tetragonal Cd₂SnPbP₄ in I4̄ | DFT-PBEsol | isotropic aggregate VS 2.244 km s⁻¹ | elastic-constant Debye temperature TD 252.6 K
Ta3Nb3S8 in Pm | PET-MAD-S 1.6 (machine-learned potential) | isotropic aggregate VS 2.955 km s⁻¹ | elastic-constant Debye temperature TD 363.4 K
orthorhombic Cu₇AuIn in Imm2 | PET-MAD-S 1.6 (machine-learned potential) | isotropic aggregate VS 2.092 km s⁻¹ | elastic-constant Debye temperature TD 295.1 K
tetragonal ordered K₀.₇₅Rb₀.₂₅LiTe in I4mm | DFT-PBEsol | isotropic aggregate VS 1.868 km s⁻¹ | elastic-constant Debye temperature TD 199.6 K
trigonal Ca₂PdPtO₆ in P312 | SevenNet-0 (machine-learned potential) | isotropic aggregate VS 2.412 km s⁻¹ | elastic-constant Debye temperature TD 333.8 K
cubic Cr₁₂CoRu₃ in Fm3̄ | SevenNet-0 (machine-learned potential) | isotropic aggregate VS 2.514 km s⁻¹ | elastic-constant Debye temperature TD 368.2 K
tetragonal ordered Hf₀.₇₅Ti₀.₂₅In₀.₅Al₀.₅ in I4mm | PET-OMAD-S (machine-learned potential) | isotropic aggregate VS 2.412 km s⁻¹ | elastic-constant Debye temperature TD 299.5 K
monoclinic Zn₂ZrTi₂SnO₁₀ in Cm | DFT-PBEsol | isotropic aggregate VS 3.209 km s⁻¹ | elastic-constant Debye temperature TD 465.5 K
monoclinic CsKSr₂STe₂ in Cm | DFT-PBEsol | isotropic aggregate VS 1.241 km s⁻¹ | elastic-constant Debye temperature TD 122.9 K
monoclinic TiTa₃NbC₄ in Cm | PET-OMat-S (machine-learned potential) | isotropic aggregate VS 3.658 km s⁻¹ | elastic-constant Debye temperature TD 524.1 K
monoclinic Mg₂Hg₄S₂TeSe₃ in Cm | MACE-MPA-0 (machine-learned potential) | isotropic aggregate VS 1.457 km s⁻¹ | elastic-constant Debye temperature TD 158.2 K
tetragonal Ti₂NiPd₅ in I4/mmm | MACE-MPA-0 (machine-learned potential) | isotropic aggregate VS 3.147 km s⁻¹ | elastic-constant Debye temperature TD 427.0 K
monoclinic ordered Mg₀.₅Cd₀.₅Te₀.₂₅Se₀.₇₅ in C2 | MACE-MPA-0 (machine-learned potential) | isotropic aggregate VS 1.827 km s⁻¹ | elastic-constant Debye temperature TD 196.0 K
tetragonal MgCuAgI₄ in I4̄ | DFT (r2SCAN) | isotropic aggregate VS 1.264 km s⁻¹ | elastic-constant Debye temperature TD 128.4 K
orthorhombic In₅SbP₂S₃ in Pmm2 | PET-OMat-S (machine-learned potential) | isotropic aggregate VS 1.840 km s⁻¹ | elastic-constant Debye temperature TD 197.9 K
Ca2Nb2SnGe in Cmcm | PET-MAD-S 1.6 (machine-learned potential) | isotropic aggregate VS 2.665 km s⁻¹ | elastic-constant Debye temperature TD 307.4 K
orthorhombic ordered Cd₀.₈Zn₀.₂Se₀.₄Te₀.₆ in Imm2 | DFT-PBEsol | isotropic aggregate VS 1.671 km s⁻¹ | elastic-constant Debye temperature TD 179.1 K
Ca4Bi4O8IBr3 in Cm | MACE-MPA-0+D3(BJ) (machine-learned potential) | isotropic aggregate VS 1.668 km s⁻¹ | elastic-constant Debye temperature TD 204.4 K
triclinic CuAuB₂S₄ in P1 | DFT (r2SCAN) | isotropic aggregate VS 2.572 km s⁻¹ | elastic-constant Debye temperature TD 331.9 K
monoclinic ordered Sr₀.₅Ca₀.₅PdGa₂Si in C2 | PET-OMat-S (machine-learned potential) | isotropic aggregate VS 2.259 km s⁻¹ | elastic-constant Debye temperature TD 280.2 K
monoclinic Nb₄Co₃Ni₃Al₂ in Pm | DFT-PBEsol | isotropic aggregate VS 3.492 km s⁻¹ | elastic-constant Debye temperature TD 494.1 K
orthorhombic Zr₃Te₂Se in Cmcm | PET-OMat-S (machine-learned potential) | isotropic aggregate VS 2.711 km s⁻¹ | elastic-constant Debye temperature TD 316.1 K
triclinic Ti₈Ru₅Ir in P1 | PET-OMat-S (machine-learned potential) | isotropic aggregate VS 3.159 km s⁻¹ | elastic-constant Debye temperature TD 427.0 K
monoclinic LaSc₃As₄Te₄ in Pm | MACE-MPA-0 (machine-learned potential) | isotropic aggregate VS 2.320 km s⁻¹ | elastic-constant Debye temperature TD 264.8 K
tetragonal V₂MnRu₃ in P4/mmm | DFT-PBEsol (remark: not the ground state) | isotropic aggregate VS 3.313 km s⁻¹ | elastic-constant Debye temperature TD 467.3 K
monoclinic Cu₄MnTe₂Se₂ in C2 | PET-OMat-S (machine-learned potential) | isotropic aggregate VS 1.720 km s⁻¹ | elastic-constant Debye temperature TD 206.7 K
orthorhombic RuCo₄Al₄Si in Amm2 | PET-OMat-S (machine-learned potential) | isotropic aggregate VS 4.019 km s⁻¹ | elastic-constant Debye temperature TD 583.8 K
monoclinic Ni₄CuAuAl₁₀ in C2 | PET-OMat-S (machine-learned potential) | isotropic aggregate VS 2.991 km s⁻¹ | elastic-constant Debye temperature TD 414.5 K
tetragonal Ce₄Cu₄O₄Te₃S in I4mm | SevenNet-0 (machine-learned potential) | isotropic aggregate VS 1.887 km s⁻¹ | elastic-constant Debye temperature TD 237.5 K
trigonal Co₂Ni₃Cu in P3̄m1 | DFT-PBEsol | isotropic aggregate VS 3.284 km s⁻¹ | elastic-constant Debye temperature TD 498.4 K
monoclinic Ca₄MoW₂SeO₁₆ in P2 | PET-OMat-S (machine-learned potential) | isotropic aggregate VS 2.459 km s⁻¹ | elastic-constant Debye temperature TD 345.3 K
Cr3OsS4 in P-1 | DFT-PBEsol | isotropic aggregate VS 3.506 km s⁻¹ | elastic-constant Debye temperature TD 489.5 K